Computed values

With r2SCAN+rVV10, we obtain for Ca<sub>2</sub>Bi<sub>2</sub>(PO<sub>4</sub>)<sub>3</sub>Cl (P1) (remark: the crystal is unstable) an energy cost of O<sub>2</sub> loss of 4.21 eV per molecule.